Computed values

| Crystal | Symmetry | System | Theory | Remark | Surface energy γ [J/m²] |
|---|---|---|---|---|---|
| ordered Ta0.5Nb0.5As0.5P0.5 | Imm2, no. 44 | (010)-oriented surface, film 5.1 angstroms in thickness | PBE | doubtful: it includes the strain energy of another functional's geometry | 2.57 |